DFT results

We ran HSE06 at r2SCAN's lattice on nitrogen in an interstitial position (N_i) in α-alumina (space group R-3c) (C1 geometry, q = -1) and found that its bond length N-O (at the defect) is 1.469 Å.
When a nitrogen–strontium defect pair (NO–SrHf) in HZO (space group Pc) (polar orthorhombic phase, alternating Hf and Zr (001) planes, 0 charge state, 3-fold coordinated O site, C1 symmetry) is calculated with HSE06 at r2SCAN's lattice, the bond length N-O (at the defect) is 1.371 Å.
We ran RPBE at r2SCAN's lattice on Ba on Hf's site next to N on O's site in monoclinic HfO2 (space group P21/c) (charge -1, at a 3-fold site of O, C1 symmetry) and found that its bond length N-O (at the defect) is 1.511 Å.
We ran r²SCAN on N on O's site next to Zr on Si's site in α-quartz SiO2 (space group P3221) (charge +1, C1 symmetry) (remark: the structure may be metastable in r2SCAN) and found that its bond length N-O (at the defect) is 1.467 Å and its net spin moment is 0 μB.